| Crystal | Space group | System | Method | Specific surface energy [J m-2] |
|---|---|---|---|---|
| Mg5Sb (100) | #65 | 8.9 Å film | r2SCAN+D3(BJ) | 0.81 |
| FeSi-type PdAl (110) | - | 3.4 Å film | MACE-MPA-0 (machine-learned potential) | 1.48 |